Calculated properties

[HSE06 + spin-orbit coupling] orthorhombic Mg2OS (No. 59), free holes: Seebeck coefficient at 300 K (doping 1e+18 per cm³) = 613 μV/K, Seebeck coefficient at 300 K (doping 1e+19 per cm³) = 415 μV/K, Seebeck coefficient at 300 K (doping 1e+20 per cm³) = 217 μV/K, Seebeck coefficient at 300 K (doping 1e+21 per cm³) = 48 μV/K